Simulation summary

crystal; symmetry; system; method; remark; result
Ta2NbAsP2; Amm2, orthorhombic; -1% uniaxial strain along [001]; rev-vdW-DF2; -; atomic volume 16.4 Å^3/atom
Cd5Mn3Se4Te4; R3m; -; DFT (r2SCAN); not the ground state; calculated energy band gap 0.26 eV